gas-phase oxidative addition Rh(acac)(cod) + NH3 → RhH(acac)(NH2)(cod), acac: acetylacetonate, cod: 1,5-cyclooctadiene; ωB97X-D3(BJ); Hirshfeld atomic charge on rhodium in reactant 1: 0.34 e; length of the reacting N–H bond in the second reactant: 1.01 Å; N–H Mayer bond order in the second reactant (reacting bond): 1.00; Hirshfeld charge at the N center of the second reactant: -0.33 e
gas-phase oxidative addition Rh(EtCp)(CO) + SiH4 → RhH(EtCp)(SiH3)(CO); ωB97X-D3(BJ); Hirshfeld atomic charge on rhodium in reactant 1: 0.21 e; length of the reacting Si–H bond in the second reactant: 1.48 Å; Si–H Mayer bond order in the second reactant (reacting bond): 0.96; Hirshfeld charge at the Si center of the second reactant: 0.29 e
gas-phase oxidative addition RhCp + H2O → RhHCp(OH); ωB97X-D3(BJ); Hirshfeld atomic charge on rhodium in reactant 1: 0.23 e; length of the reacting O–H bond in the second reactant: 0.96 Å; O–H Mayer bond order in the second reactant (reacting bond): 1.00; Hirshfeld charge at the O center of the second reactant: -0.33 e
RhH(CO)3 + SiH4 → RhH2(SiH3)(CO)3 (gas phase, oxidative addition); ωB97X-D3(BJ); Hirshfeld atomic charge on rhodium in reactant 1: 0.07 e; length of the reacting Si–H bond in the second reactant: 1.48 Å; Si–H Mayer bond order in the second reactant (reacting bond): 0.96; Hirshfeld charge at the Si center of the second reactant: 0.29 e
Rh(Me-amd)(CO)2 + HCl → RhH(Me-amd)Cl(CO)2 (oxidative addition, gas phase), Me-amd: N,N'-dimethylacetamidinate; ωB97X-D3(BJ); Hirshfeld atomic charge on rhodium in reactant 1: 0.22 e; length of the reacting Cl–H bond in the second reactant: 1.28 Å; Cl–H Mayer bond order in the second reactant (reacting bond): 0.99; Hirshfeld charge at the Cl center of the second reactant: -0.13 e